Calculated properties

AbA BcB CaC AbA BcB CaC AbA BcB-stacked 8-layer WSe2, site order: bottom to top, uppercase = anion
functional: r²SCAN+rVV10
remark: not checked against measurements
mean electrostatic potential at layer 2's atoms minus layer 1's (from the bottom): -40.0 mV
electron transfer upward from layer 1 to layer 2: 1.33 ×10¹² cm⁻²
mean electrostatic potential at layer 3's atoms minus layer 2's (from the bottom): -48.4 mV
electron transfer upward from layer 2 to layer 3: 1.44 ×10¹² cm⁻²
mean electrostatic potential at layer 4's atoms minus layer 3's (from the bottom): -49.0 mV
electron transfer upward from layer 3 to layer 4: 1.45 ×10¹² cm⁻²